An O atom (bonded to 3 In; 2.44 Å from the defect) at interstitial H (charge -1; as H on metal; nearest metals In at 1.9 Å, In at 1.9 Å, In at 2.6 Å, In at 2.6 Å and In at 3.8 Å) in In$_{2}$O$_{3}$ (amorphous) was studied in HSE06 on r²SCAN geometries (remark: such values missed their lab check; a learned potential made the glass; usually not the lowest form at this charge), where its quadrupole coupling C_Q of ¹⁷O equals 6.32 MHz. Within DD-PBE0 on r²SCAN geometries, an extra Ru atom in OSG (SiCOH) in which one quarter of the bridges are CH$_{2}$ (charge 0, mean over cells' lowest sites) (remark: not checked against measurements; the glass is a bond-switching model; this method may prefer other sites) is found to have a solution energy (against a free Ru atom) of -0.77 eV. Within transition-state theory on r²SCAN+rVV10, the reaction O-H* + HfI4 → O-HfI3* + HI at a full inhibitor layer of acetylacetone (enol) (bound by Hacac + OH* → C5H7O2* + H2O; 3.3 per nm²), less one molecule per cell, on amorphous HfO2 with 6.7 OH per nm² (1.19 nm² cell, gas at 10 Pa) (remark: not checked against measurements; one patch of a glass that a learned potential made; the separated products may be too high; with estimated vibrations) is found to have a Arrhenius activation energy of desorption of the gaseous product (250 °C) of 0.41 eV, a log10 of the prefactor of desorption of the gaseous product in s⁻¹ (250 °C) of 15.5 and a log10 of the rate constant of desorption of the gaseous product in s⁻¹ (250 °C) of 11.5. cubic In2 Li1 Ru1 [Fm$\bar{3}$m, no. 225] (r2SCAN structure) was studied in LAK + Boltzmann transport with a constant relaxation time (remark: the same calculation in r2SCAN missed its lab check on Hall coefficients for a constant mean free path; the mean Hall coefficient's sign depends on the scattering that is assumed), where its ordinary weak-field Hall coefficient at 295 K (negative if electron-like) equals 0.661 ×10⁻¹⁰ m³/C. hydrogen transfer from adsorbed SiH$_{3}$Br to the Si-terminated TiSi(210) surface (b < c < a setting) to form adsorbed SiH$_{2}$Br was studied in r²SCAN+rVV10//rev-vdW-DF2 (remark: not checked against measurements), where its reaction energy (each species adsorbed separately) equals 0.06 eV. Ti at the coincidence interface of Rh(111) with Si-terminated 3C-SiC(111) (one solute atom per 0.75 nm², matched at 4:3 surface cells, rotated by 30°, SiC strained by 0.7% and 0.7%) was studied in PBEsol (remark: the same calculation in r2SCAN missed its lab check; an idealized interface, with no sites tried inside the SiC; the conductor would break within itself first), where its Rice-Wang change in the work of separation per solute atom (negative if embrittling) (solute on the Rh fracture surface) equals -0.29 eV. Within ωB97X-D3(BJ), the gas-phase insertion RhCl(CO)2 + SiH2 → Rh(SiH2Cl)(CO)2 (remark: the bond is only partly broken in the product) is found to have a Rh-Cl distance (broken bond, in the product) of 2.46 Å, a Rh-Cl Mayer bond order (broken bond, in the product) of 0.35, a Rh-Si distance (new bond in the product) of 2.28 Å, a Rh-Si Mayer bond order (new bond in the product) of 0.84, a Si-Cl distance (new bond in the product) of 2.16 Å and a Si-Cl Mayer bond order (new bond in the product) of 0.89. Within r²SCAN ΔSCF on r²SCAN+rVV10 geometries, a C atom (in a molecule with no bond to the surface; bonded to H, N and C; one of 2 alike) of intact adsorbed pyrrole on α-cristobalite SiO2(101) with 4.9 single silanols per nm² (coverage 0.61 per nm²) (remark: its lab check passed, but had no case like this) is found to have a core-level C 1s binding energy (from the vacuum level of the adsorbate-free surface, calibrated to one measured line) of 290.63 eV.